DFT (r2SCAN) run on Ag24Mg7VF48 (space group P-1, #2) finished: total magnetic moment per atom = 0.09 μ_B/atom
DFT (r2SCAN) run on V3Ni4As4 (space group Pm) finished: total magnetic moment per atom = 0.14 μ_B/atom
DFT (r2SCAN) run on HfTiP (space group Pnma, #62) (remark: the magnetic order is undecided) finished: total magnetic moment per atom = 0.07 μ_B/atom
r²SCAN+rVV10 run on cubic perovskite potassium zinc fluoride finished: total magnetic moment per atom = 0.00 μ_B/atom
DFT (r2SCAN) run on Sc2TiN3 (space group C2/m, #12) finished: total magnetic moment per atom = 0.00 μ_B/atom
DFT (r2SCAN) run on Ni27CdSi26 (space group Pm-3m, #221) finished: total magnetic moment per atom = 0.00 μ_B/atom
DFT (r2SCAN) run on Zr15RuO32 (space group P1, #1) finished: total magnetic moment per atom = 0.00 μ_B/atom
DFT (r2SCAN) run on Sr24MnHf3O32 (space group Pm-3m, #221) (remark: the magnetic order is undecided) finished: total magnetic moment per atom = 0.05 μ_B/atom
r²SCAN+D4 run on TiBiH (space group P4/nmm, #129) (remark: the magnetic order is undecided) finished: total magnetic moment per atom = 0.04 μ_B/atom
DFT (PBEsol) run on CoNiAs2 (space group P-3m1, #164) finished: total magnetic moment per atom = 0.00 μ_B/atom
r²SCAN+rVV10 run on Cs3GeTe3 (space group C2/c, #15) finished: total magnetic moment per atom = 0.00 μ_B/atom
DFT (r2SCAN) run on Pd3S8 (space group R-3, #148) finished: total magnetic moment per atom = 0.00 μ_B/atom
r²SCAN+U run on Ca2CoWO6 (space group P21/c, #14) finished: total magnetic moment per atom = 0.00 μ_B/atom
DFT (r2SCAN) run on Cd24Zn7CrO32 (space group Cm, #8) (remark: the magnetic order is undecided) finished: total magnetic moment per atom = 0.03 μ_B/atom
DFT (r2SCAN) run on Ra2HoAsO6 (space group Fm-3m, #225) (remark: 4f moments left out) finished: total magnetic moment per atom = 0.00 μ_B/atom
hybrid DFT (HSE06) run on Ca8TiSn15O40 (space group Cm, #8) finished: total magnetic moment per atom = 0.00 μ_B/atom